[PET-OMat-S (machine-learned potential)] orthorhombic TiP2S6 (Fdd2), neutral Ti self-interstitial, supercell size: 36 atoms, reference: pure elements: formation energy = -0.46 eV
[PET-OMat-S (machine-learned potential)] trigonal GaBP2 (P3m1), neutral P-on-Ga antisite, supercell size: 36 atoms, reference: pure elements: formation energy = 1.17 eV
[PBEsol] Ge3SSeTe (P3m1), neutral S vacancy, 24-atom cell, from the pure elements: formation energy = 2.36 eV
[r²SCAN] rhombohedral InGaY2N4 (R-3m), neutral Y self-interstitial, supercell size: 32 atoms, reference: pure elements (remark: doubtful): formation energy = 0.96 eV
[PBE] orthorhombic NiPtSi2 (Pmc2_1), neutral Pt self-interstitial, supercell size: 32 atoms, reference: pure elements (remark: doubtful: it includes the strain energy of another functional's geometry): formation energy = 1.21 eV
[LDA] cubic cobalt (Co) (Fm-3m), neutral single vacancy, supercell size: 27 atoms, reference: pure elements: formation energy = 2.13 eV [observed: Co (fcc, Fm-3m): vacancy formation energy = 1.25 eV (polycrystal, 833 to 1333 K, inferred from quenched-in internal friction, attribution to single vacancies uncertain, quenching)]
[PBEsol] MAX-phase niobium gallium carbide, neutral C vacancy, supercell size: 32 atoms, reference: pure elements (remark: doubtful): formation energy = 2.73 eV
[PBE] Zn2SSe (P3m1), neutral Zn vacancy (next to 1 S and 3 Se), 36-atom cell, from the pure elements: formation energy = 3.21 eV